DFT results

[rev-vdW-DF2] adsorbed TiI4 on bare Ir(111), intact molecule, surface coverage 0.98 nm^-2 (remark: the same calculation in r2SCAN+rVV10 missed its lab check; partly dissociated, with a bond stretched by over 18%; at best metastable, as a reacted form is lower in r2SCAN+rVV10): adsorption energy (negative if bound) = -3.96 eV
[DFT (LDA)] antipolar orthorhombic (Pbca) HfO2 with Si on 3.12% of cation sites and uncompensated O vacancies on 3.12% of O sites, fully relaxed, single Hf31SiO62 SQS (remark: not checked against measurements): calculated band gap (counting any defect levels) = 1.5 eV
[HSE06 ΔSCF on r2SCAN geometries] amorphous indium gallium oxide with an atomic In:Ga ratio of 1:1, no defects introduced (remark: such values missed their lab check; a learned potential made the glass): change in the mean binding-energy difference O 1s less Ga 2p (relative to crystalline β-Ga2O3, mean over 4 quenched samples) = -0.28 eV, change in the mean binding-energy difference O 1s less Ga 2p (relative to crystalline β-Ga2O3, lowest of 4 quenched samples) = -0.36 eV, change in the mean binding-energy difference O 1s less Ga 2p (relative to crystalline β-Ga2O3, highest of 4 quenched samples) = -0.16 eV, 1σ variation of the shift in mean ΔBE(O 1s − Ga 2p) across 4 quenched models = 0.09 eV, change in the mean binding-energy difference O 1s less In 3d (relative to crystalline In2O3, mean over 4 quenched samples) = 0.03 eV, change in the mean binding-energy difference O 1s less In 3d (relative to crystalline In2O3, lowest of 4 quenched samples) = 0.00 eV
[ωB97M-V//ωB97X-D3(BJ)] gas-phase dissociation SnMe3(iPr) → SnMe2(iPr) + CH3 (remark: not checked against measurements): bond dissociation energy (BDE) at 0 K = 2.98 eV